Computed values

## Cu₃Si (tricopper silicide) in No. 221, (111) surface, thickness t = 4.2 Å
DFT-PBEsol results
electron work function: 4.76 eV

## BaIr(112̄0) surface in No. 194, thickness t = 7.9 Å
BEEF-vdW results
electron work function: 2.93 eV